low-density a-InGaZnO4 (ρ = 4.75 g/cm³), O atom (bonded to 2 In and 2 Zn at 1.96 to 2.24 Å), quenched structure 7, no defects; r2SCAN (remark: such values missed their lab check; a learned potential made the glass); C_Q(¹⁷O) 1.90 MHz; asymmetry η_Q of the quadrupole coupling tensor 0.83
dissociation of adsorbed cyclo[C(CH3)CH2CH2CH2CH] into cyclo[C(CH3)CH2CH2CHCH]* and H* on Ir(111); harmonic transition-state theory on RPBE//rev-vdW-DF2; log10 of the reverse rate constant in s⁻¹ at 300 °C, per site at unit coverages 5.8; log10 of the reactive uptake coefficient per gas-surface collision at T = 300 °C -11.4
Mo interstitial inside the layer of free-standing monolayer 2H-MoS2; dielectric-dependent range-separated hybrid r2SCAN (remark: the same atoms are lower as another defect; such values missed their lab check); transition level ε(1+/0) measured from the VBM 0.70 eV; donor ionization energy (1+/0) 2.05 eV; ε(+1/0) vs. vacuum -5.96 eV; acceptor ionization energy (0/1-) 2.51 eV; transition level ε(0/1-) measured down from the CBM 0.24 eV; ε(0/-1) vs. vacuum -4.15 eV
wurtzite AlN with Mg on 16.7% of the cation sites and Ti on 16.7% of the cation sites, stress-free, one quasi-random Al32Mg8Ti8N48 cell; r2SCAN; ε_⊥^S (static, E ⊥ c) 9.35; c-axis static dielectric constant, strain-clamped 11.68
gas-phase dissociation Nb(NMe2)4 → Nb(NMe2)3 + NMe2; PBE0-D3(BJ)//ωB97X-D3(BJ) (remark: not checked against measurements); dissociation energy at 0 K 3.45 eV
gaseous SiClBr2, name: dibromochlorosilyl radical; ωB97M-V//ωB97X-D3(BJ); adiabatic ionisation potential (AIP) 7.60 eV
SiI4 adsorbed on Si-terminated ZrSi2(021) (axes c < a < b); optB88-vdW//rev-vdW-DF2 (remark: the same calculation in rev-vdW-DF2 missed its lab check; some starts fell apart, so it may be short-lived); adsorption energy E_ads (negative = bound) -1.65 eV; formation energy taking HI(g), SiH4(g) and H2(g) as reference states -4.39 eV
initially bare monoclinic ZrO2(-111), after adsorbing 10.5 HCl per nm², 1.33 nm² cell; r2SCAN+rVV10 (remark: a rebuilt layer, which a real surface needn't reach); Bader charge before modification (mean), lifted surface O bonded to 3 added H -1.21 e; mean Bader charge after the modification, lifted surface O bonded to 3 H of the added atoms -1.21 e
non-crystalline HfOF2, reaction HfBr* + F* + HBr(g) → HfBr2* + HF(g) at a top Hf atom (originally bonded to 6 F), 1.39 nm^2 surface supercell; ωB97M-V//r2SCAN+rVV10 (remark: not checked against measurements; one site of one small amorphous model); reaction energy for uptake of the ligand 0.07 eV
amorphous In-Ga-Zn-O (In:Ga:Zn = 3:1:2), In atom (neighbours O at 2.03, 2.08, 2.16, 2.19 and 2.21 Å; nearest metal Zn at 3.13 Å; 2.21 Å from the defect) at an O vacancy (charge +1; the missing O was bonded to 2 In, 1 Ga and 1 Zn; nearest metals Ga at 1.8 Å, In at 2.2 Å, In at 2.6 Å, Zn at 2.7 Å and Ga at 3.7 Å); HSE06 on r2SCAN geometries (remark: a learned potential made the glass; it may ionize in a larger cell; this form is never the stable one in HSE06); spin-up minus spin-down s-electron count in the atomic PAW sphere 0.004 electrons; p-projected spin density integrated over the atomic PAW sphere 0.004 electrons; local d spin magnetization in the PAW sphere 0.004 electrons
gadolinium-doped ZrO2 in the polar Pca2_1 phase, Gd on 6.25% of cation sites with compensating V_O on 1.56% of O sites, ε = -1% (biaxial), (111) film, Zr30Gd2O63 SQS supercell, uniform P reversal, oxygen moving across the cation planes via a Pbcm structure; r2SCAN+rVV10; mean anion shift relative to the cation sublattice 0.723 Å; path-averaged dynamical charge of the anion -2.00 e
octafluorocyclobutane adsorbed on bare Si0.5Ge0.5(100), with buckled dimers (p(2×2)), coverage 0.82 × 10¹⁴ cm⁻², molecular state; r2SCAN+rVV10 (remark: one random arrangement of the alloy); E_def(surface) 0.00 eV; deformation energy of the adsorbate 0.00 eV; adsorbate-surface interaction energy relative to the deformed fragments -0.42 eV; E_ads,nl (nonlocal dispersion part of the adsorption energy) -0.31 eV
dissociative attachment process e + TiHCl → H + TiCl⁻ in the gas phase; B2GP-PLYP-D3(BJ)//ωB97X-D3(BJ) (remark: not checked against measurements); E_th (thermochemical, 0 K) 1.61 eV
diamond cubic Si (Fd-3m), Sb on Si's site next to a vacancy of Si, charge -1, atom: Si with 3 Si at 2.34 to 2.39 Å and 1 Sb at 2.83 Å, 2.3 Å from the defect; r2SCAN ΔSCF (remark: such values missed their lab check; the ground state's spin is unsure; one k-point can split like atoms by about 0.3 eV; the frozen core may make Si's shifts 10 to 20% too large); Si 2p binding energy shift with respect to the pristine bulk -0.73 eV; initial-state Si 2p binding-energy shift with respect to the pristine crystal -0.41 eV; final-state contribution to the Si 2p core-level shift relative to the perfect crystal -0.32 eV
wurtzite ZnO, Zn-site Na (Na(Zn)), lowest-energy structure taken separately for each charge; HSE06 (remark: not checked against measurements); defect relaxation volume in charge state -1 at E_F = E_VBM 4.9 Å^3; relaxation volume of the defect with charge -1, electron chemical potential at the CBM 2.3 Å^3; rate of change of the formation energy with equibiaxial tensile strain in (001), charge -1, Fermi level at the top of the valence band -45 meV/%; linear coefficient of E_f(ε) for uniaxial stress in the [100] direction, ε > 0 in tension, charge state -1, ε_F at the VBM -13 meV/%
gas-phase dissociative ionization e⁻ + EtCpH → C5H5 (SMILES [C]1=CC=CC1) + C2H5⁺ + 2 e⁻, parent molecule: 1-ethylcyclopentadiene; B2GP-PLYP-D3(BJ)//ωB97X-D3(BJ) (remark: this method's mean absolute error is over its lab check's limit); E_th (thermochemical, 0 K) 12.61 eV